formula; system; functional; shortest In-In distance within the cluster [Å]; shortest distance to a surface O atom [Å]; net Bader charge on the cluster [e]; net Hirshfeld spin moment on the cluster [μB]; adhesion energy against the free cluster frozen in this shape (positive if bound) [eV]
In_5/m-HfO2(-111) with 2.3 terminal OH/nm² and 2.3 bridging OH/nm²; most stable three-dimensional or standing geometry; r²SCAN+rVV10; 2.80; 2.30; 0.66; 0.7; 3.80